DFT results

Task: estimate the EAM (force field) result for L12 AuPd3 (space group Pm-3m).
Answer: lowest ω_opt(Γ) (< 0 if imaginary) 111.1 cm-1

Task: estimate the PET-OMAD-S (machine-learned potential) result for Pb8SSe6Te (space group Cmmm).
Answer: lowest ω_opt(Γ) (< 0 if imaginary) 23.76 cm-1

Task: estimate the PET-MAD-S 1.6 (machine-learned potential) result for Ag2HfCl6 (space group R-3).
Answer: lowest ω_opt(Γ) (< 0 if imaginary) 38.56 cm-1

Q: What does r2SCAN meta-GGA give for potassium sulfide (K2S) (space group Pnma)?
A: The lowest ω_opt(Γ) (< 0 if imaginary) is 43.78 cm-1, the mean clamped-ion dielectric constant is 3.186 and the isotropically averaged refractive index n(λ → ∞) is 1.785.